First-principles data

Crystal  Symmetry  Case  Method  Result  experimental value
Sr2BiCl2  I4/mmm  -  SevenNet-0 (machine-learned potential)  shear modulus (Hill average) 9.92 GPa; Young's modulus (Hill average) 27.00 GPa; elastic constant C11 41.14 GPa; elastic constant C12 33.01 GPa; elastic constant C13 19.93 GPa; elastic constant C33 65.08 GPa  -
PtNiSi4  R-3m  -  PET-OMat-S (machine-learned potential)  shear modulus (Hill average) 19.69 GPa; Young's modulus (Hill average) 56.36 GPa; elastic constant C11 161.8 GPa; elastic constant C12 110.7 GPa; elastic constant C13 131.1 GPa; elastic constant C33 164.8 GPa  -
AgCuAsO4  I-4  -  SevenNet-0 (machine-learned potential)  shear modulus (Hill average) 8.91 GPa; Young's modulus (Hill average) 25.06 GPa; elastic constant C11 93.18 GPa; elastic constant C12 90.60 GPa; elastic constant C13 40.39 GPa; elastic constant C33 29.59 GPa  -
CdCN2  I-42d  -  GGA-PBEsol  shear modulus (Hill average) 11.88 GPa; Young's modulus (Hill average) 33.08 GPa; elastic constant C11 50.62 GPa; elastic constant C12 37.39 GPa; elastic constant C13 65.13 GPa  -
IrRhPt4Al4  C2/m  -  MACE-MPA-0 (machine-learned potential)  shear modulus (Hill average) 58.69 GPa; Young's modulus (Hill average) 158.5 GPa; highest zone-centre vibration of the computed cell 361.2 cm⁻¹; energy of mixing from RhPt2Al2 and IrPt2Al2 in the P-3m1 structure -0.130 meV/atom; Poisson's ratio (Hill average) 0.350; longitudinal speed of sound in a polycrystal 4.483 km/s  -
CaAu2Al  R-3m  -  PET-OMAD-S (machine-learned potential)  shear modulus (Hill average) 25.20 GPa; Young's modulus (Hill average) 66.03 GPa; elastic constant C11 132.4 GPa; elastic constant C12 63.72 GPa; elastic constant C13 38.97 GPa; elastic constant C33 51.56 GPa  -
Cu2InAlSe4  I-4  -  PET-OMAD-S (machine-learned potential)  shear modulus (Hill average) 22.73 GPa; Young's modulus (Hill average) 61.03 GPa; elastic constant C11 82.33 GPa; elastic constant C12 54.83 GPa; elastic constant C13 56.12 GPa; elastic constant C33 82.57 GPa  -
TlLiCu2Br4  I222  -  PET-OMAD-S (machine-learned potential)  shear modulus (Hill average) 3.88 GPa; Young's modulus (Hill average) 10.73 GPa; Poisson's ratio (Hill average) 0.383; longitudinal speed of sound in a polycrystal 1.996 km/s; transverse speed of sound in a polycrystal 0.868 km/s; elastic Debye temperature 97.87 K  -
Pd5AgTe  P4/mmm  -  PET-OMat-S (machine-learned potential)  shear modulus (Hill average) 35.15 GPa; Young's modulus (Hill average) 96.46 GPa; elastic constant C11 151.7 GPa; elastic constant C12 103.7 GPa; elastic constant C13 116.3 GPa; elastic constant C33 158.5 GPa  -
CuMg2GaS4  I-4  -  PET-OMAD-S (machine-learned potential)  shear modulus (Hill average) 24.26 GPa; Young's modulus (Hill average) 65.10 GPa; elastic constant C11 88.93 GPa; elastic constant C12 58.51 GPa; elastic constant C13 58.77 GPa; elastic constant C33 86.02 GPa  -
WMoPt2Al4  Pmmm  -  PET-OMAD-S (machine-learned potential)  shear modulus (Hill average) 65.68 GPa; Young's modulus (Hill average) 176.7 GPa; Poisson's ratio (Hill average) 0.345; longitudinal speed of sound in a polycrystal 5.022 km/s; transverse speed of sound in a polycrystal 2.441 km/s; elastic Debye temperature 333.7 K  -
CsCl-type CsI  -  1 GPa  PET-OMAD-S (machine-learned potential)  shear modulus (Hill average) 9.81 GPa; Young's modulus (Hill average) 24.58 GPa; elastic constant C11 28.95 GPa; elastic constant C12 10.39 GPa; elastic constant C44 10.18 GPa; Poisson's ratio (Hill average) 0.253  CsI (CsCl structure, Pm-3m) at ambient pressure: C11 24.5 GPa (single crystal, 298 K, adiabatic, ultrasonic); CsI (CsCl type, Pm-3m) at ambient pressure: shear modulus 7.3 GPa, C12 6.59 GPa (single crystal, 286 K), Poisson's ratio 0.26; CsI (cesium chloride, Pm-3m) at ambient pressure: C44 6.2 GPa (single crystal); CsI (cubic, Pm-3m) at ambient pressure: Young's modulus 18 GPa (polycrystal, 293 K)
InGaSe2  R3m  -  rVV10  shear modulus (Hill average) 15.45 GPa; Young's modulus (Hill average) 39.44 GPa; elastic constant C11 70.46 GPa; elastic constant C12 21.34 GPa; elastic constant C13 14.35 GPa; elastic constant C33 37.94 GPa  -
MgGa2S2Te2  C2  -  PET-OMAD-S+D3(BJ) (machine-learned potential)  shear modulus (Hill average) 20.09 GPa; Young's modulus (Hill average) 51.49 GPa; Poisson's ratio (Hill average) 0.281; longitudinal speed of sound in a polycrystal 3.806 km/s; transverse speed of sound in a polycrystal 2.099 km/s; elastic Debye temperature 237.8 K  -
Pt4Se3S  I-42m  -  PET-MAD-S 1.6 (machine-learned potential)  shear modulus (Hill average) 25.98 GPa; Young's modulus (Hill average) 72.34 GPa; highest zone-centre vibration of the computed cell 389.4 cm⁻¹; energy of mixing from PtS and PtSe in the P42/mmc structure 16.91 meV/atom; Poisson's ratio (Hill average) 0.392  -
RhCuAl6  Cmmm  -  PET-OMAD-S (machine-learned potential)  shear modulus (Hill average) 35.51 GPa; Young's modulus (Hill average) 95.67 GPa; Poisson's ratio (Hill average) 0.347; longitudinal speed of sound in a polycrystal 5.710 km/s; transverse speed of sound in a polycrystal 2.765 km/s; elastic Debye temperature 377.9 K  -
ScAs3Se4Te2  Cm  -  MACE-MPA-0+D3(BJ) (machine-learned potential)  shear modulus (Hill average) 14.28 GPa; Young's modulus (Hill average) 35.13 GPa; Poisson's ratio (Hill average) 0.230  -
HfTaNb7  Cm  -  PET-OMat-S (machine-learned potential)  shear modulus (Hill average) 19.32 GPa; Young's modulus (Hill average) 55.66 GPa; highest zone-centre vibration of the computed cell 181.8 cm⁻¹; energy of mixing from Ta2Nb7 and Hf2Nb7 in the C2/m structure 4.764 meV/atom; Poisson's ratio (Hill average) 0.441; longitudinal speed of sound in a polycrystal 4.267 km/s  -
Na3RbAg2Bi2  Pm  -  PET-OMat-S+D3(BJ) (machine-learned potential)  shear modulus (Hill average) 8.80 GPa; Young's modulus (Hill average) 23.32 GPa; Poisson's ratio (Hill average) 0.325; longitudinal speed of sound in a polycrystal 2.469 km/s; transverse speed of sound in a polycrystal 1.257 km/s; elastic Debye temperature 135.9 K  -
TaNi5Al4  P4/mmm  -  PET-OMat-S (machine-learned potential)  shear modulus (Hill average) 65.37 GPa; Young's modulus (Hill average) 173.4 GPa; elastic constant C11 208.3 GPa; elastic constant C12 142.3 GPa; elastic constant C13 150.2 GPa; elastic constant C33 199.9 GPa  -
Cs2NaSbSe4  I-42m  -  GGA-PBEsol  shear modulus (Hill average) 5.20 GPa; Young's modulus (Hill average) 13.97 GPa; elastic constant C11 30.85 GPa; elastic constant C12 7.64 GPa; elastic constant C13 5.34 GPa  -
AgCuZnGeTe4  I-4  -  HSE06  shear modulus (Hill average) 20.82 GPa; Young's modulus (Hill average) 54.48 GPa; elastic constant C11 65.61 GPa; elastic constant C12 38.42 GPa; elastic constant C13 38.50 GPa; elastic constant C33 64.80 GPa  -
Ag2Pt3Zn  P4/mmm  -  PET-OMat-S (machine-learned potential)  shear modulus (Hill average) 42.70 GPa; Young's modulus (Hill average) 117.4 GPa; elastic constant C11 247.0 GPa; elastic constant C12 90.47 GPa; elastic constant C13 137.7 GPa; elastic constant C33 183.9 GPa  -
Li2TlAlSe4  I-4  -  PET-OMAD-S (machine-learned potential)  shear modulus (Hill average) 13.81 GPa; Young's modulus (Hill average) 36.43 GPa; elastic constant C11 43.84 GPa; elastic constant C12 24.71 GPa; elastic constant C13 29.64 GPa; elastic constant C33 49.15 GPa  -
InAsS  P21/m  -  LDA  shear modulus (Hill average) 34.44 GPa; Young's modulus (Hill average) 88.27 GPa; Poisson's ratio (Hill average) 0.281; longitudinal speed of sound in a polycrystal 4.370 km/s; transverse speed of sound in a polycrystal 2.410 km/s; elastic Debye temperature 291.2 K  -
NaZnCdAlSe3S  P1  -  HSE06  shear modulus (Hill average) 17.39 GPa; Young's modulus (Hill average) 46.60 GPa; highest zone-centre vibration of the computed cell 422.7 cm⁻¹; energy of mixing from NaCd2AlSe3S and NaZn2AlSe3S in the Cm structure -3.353 meV/atom; Poisson's ratio (Hill average) 0.340; longitudinal speed of sound in a polycrystal 4.189 km/s  -
PbSn2S3  P-3m1  -  GGA-PBEsol  shear modulus (Hill average) 33.51 GPa; Young's modulus (Hill average) 84.87 GPa; elastic constant C11 103.1 GPa; elastic constant C12 31.15 GPa; elastic constant C13 47.21 GPa; elastic constant C33 87.45 GPa  -
B2NP  P-4m2  -  PET-OMat-S (machine-learned potential)  shear modulus (Hill average) 194.4 GPa; Young's modulus (Hill average) 450.7 GPa; elastic constant C11 473.9 GPa; elastic constant C12 50.40 GPa; elastic constant C13 113.9 GPa; elastic constant C33 483.0 GPa  -
SrCuSF  P4/nmm  -  PET-OMAD-S (machine-learned potential)  shear modulus (Hill average) 36.31 GPa; Young's modulus (Hill average) 93.19 GPa; elastic constant C11 135.7 GPa; elastic constant C12 34.30 GPa; elastic constant C13 51.30 GPa; elastic constant C33 101.4 GPa  -
Ca2MgNSb  P4/mmm  -  LDA  shear modulus (Hill average) 61.35 GPa; Young's modulus (Hill average) 144.4 GPa; elastic constant C11 160.0 GPa; elastic constant C12 17.47 GPa; elastic constant C13 41.73 GPa; elastic constant C33 148.9 GPa  -
Al5P2As3  C2  -  SevenNet-0 (machine-learned potential)  shear modulus (Hill average) 36.75 GPa; Young's modulus (Hill average) 95.70 GPa; Poisson's ratio (Hill average) 0.302; Vickers hardness (empirical estimate) 5.549 GPa; longitudinal speed of sound in a polycrystal 6.436 km/s; transverse speed of sound in a polycrystal 3.427 km/s  -
Co4As2P2SeS3  P1  -  GGA-PBEsol  shear modulus (Hill average) 124.1 GPa; Young's modulus (Hill average) 297.2 GPa; highest zone-centre vibration of the computed cell 423.8 cm⁻¹; energy of mixing from Co4P4SeS3 and Co4As4SeS3 in the R3 structure 2.993 meV/atom; Poisson's ratio (Hill average) 0.197; longitudinal speed of sound in a polycrystal 7.212 km/s  -